Simulation summary

PbSnTeSe [P2$_{1}$/m] / HSE06 / E$_{form}$: -0.43 eV atom⁻¹
RhCu$_{2}$Al [P4mm] / PBEsol / E$_{form}$: -0.37 eV atom⁻¹
Hf$_{2}$CdN [Cmcm] / PET-OMat-S (machine-learned potential) / E$_{form}$: -0.97 eV atom⁻¹
half-Heusler NbRuSb [F$\bar{4}$3m] / r²SCAN / E$_{form}$: -0.53 eV atom⁻¹
ordered SrSe$_{0.25}$S$_{0.75}$ [Pm$\bar{3}$m] / WC / E$_{form}$: -2.33 eV atom⁻¹
ordered Ta$_{0.5}$Nb$_{0.5}$W$_{0.5}$Mo$_{0.5}$ [F$\bar{4}$3m] / PET-OMAD-S (machine-learned potential) / E$_{form}$: -0.09 eV atom⁻¹
Rh4TiAl5 [P4/mmm] / PBEsol / E$_{form}$: -0.95 eV atom⁻¹
TiNb$_{2}$RuN$_{2}$ [Imm2] / r²SCAN / E$_{form}$: -0.84 eV atom⁻¹
ordered Sc$_{0.8}$Al$_{0.2}$N [I4/m] / LDA (remark: doubtful: it includes the strain energy of another functional's geometry) / E$_{form}$: -2.12 eV atom⁻¹
Mn$_{2}$CoZn [P4mm] / HSE06 / E$_{form}$: -0.02 eV atom⁻¹
Sr$_{3}$La$_{3}$AlGa$_{2}$Si$_{3}$ [C2] / r²SCAN / E$_{form}$: -0.61 eV atom⁻¹
Hg$_{4}$Mg$_{2}$SeTe$_{5}$ [Cm] / PBEsol / E$_{form}$: -0.39 eV atom⁻¹
Co$_{3}$PdGeSi$_{3}$ [R3] / r²SCAN / E$_{form}$: -0.28 eV atom⁻¹
MgSbSeSI [C2/m] / LDA / E$_{form}$: -0.89 eV atom⁻¹
BaSrPtZn [R3m] / vdW-DF3-opt1 / E$_{form}$: -0.59 eV atom⁻¹
MgZrIrGa [F$\bar{4}$3m] / RPA@r2SCAN / E$_{form}$: -0.62 eV atom⁻¹
Zr6CdGa [Pm-3] / SevenNet-l3i5 (machine-learned potential) / E$_{form}$: -0.19 eV atom⁻¹
W$_{3}$TiSi$_{8}$ [P4/mmm] / r²SCAN / E$_{form}$: -0.33 eV atom⁻¹
CuInSn [P4$_{2}$/mmc] / HSE06 (remark: doubtful: it includes the strain energy of another functional's geometry) / E$_{form}$: -0.01 eV atom⁻¹
Ta$_{3}$Al$_{2}$Si$_{4}$ [C2] / HSE06 (remark: doubtful: it includes the strain energy of another functional's geometry) / E$_{form}$: -0.48 eV atom⁻¹
ordered Hg$_{0.75}$Zn$_{0.25}$Se [R3m] / r²SCAN / E$_{form}$: -0.38 eV atom⁻¹
Hg2WO4 [C2/c] / HSE06 / E$_{form}$: -1.36 eV atom⁻¹; vs lab value: Hg2WO4 (phase not stated): formation enthalpy = -1.42 eV/atom (298 K)
Au$_{2}$Zn [I4/mmm] / optB86b-vdW (remark: doubtful: it includes the strain energy of another functional's geometry) / E$_{form}$: -0.15 eV atom⁻¹
Pb$_{2}$Cd$_{3}$S$_{3}$Te$_{2}$ [R3m] / PBEsol / E$_{form}$: -0.38 eV atom⁻¹
MgCN2 [I-4m2] / r²SCAN / E$_{form}$: -0.67 eV atom⁻¹; vs lab value: MgCN2 (R-3m): formation enthalpy = -0.654 eV/atom (298 K)
PbGe$_{2}$F$_{6}$ [C2/m] / LDA / E$_{form}$: -2.37 eV atom⁻¹
SrGa$_{2}$H$_{6}$ [R3m] / PET-MAD-S 1.6+D3(BJ) (machine-learned potential) / E$_{form}$: -0.07 eV atom⁻¹
MnFe$_{2}$Pd [I4/mmm] / r²SCAN (remark: not the ground state) / E$_{form}$: -0.03 eV atom⁻¹
Hf$_{2}$TiRu$_{3}$Fe$_{3}$Ge$_{3}$ [Imm2] / HSE06 / E$_{form}$: -0.43 eV atom⁻¹
SrGaN [P4/nmm] / HSE06 (remark: doubtful: it includes the strain energy of another functional's geometry) / E$_{form}$: -0.56 eV atom⁻¹
Ti$_{6}$CSb [R$\bar{3}$] / PBEsol / E$_{form}$: -0.45 eV atom⁻¹
Ca$_{2}$Al$_{3}$ [Immm] / BLYP / E$_{form}$: -0.38 eV atom⁻¹